Compound  Space group  Functional  Result
Ti4Te5S  C2/m  r2SCAN  mass per unit volume 6.077 g/cm^3; mean nearest-neighbor separation 2.586 Å; a 16.87 Å; cell length b 3.705 Å; c lattice constant 7.713 Å; β (conventional cell) 102.5 degrees
magnesium boronitride (Mg₃BN₃)  P4/mmm, No. 123  PET-OMat-S (machine-learned potential)  incompressibility 111 GPa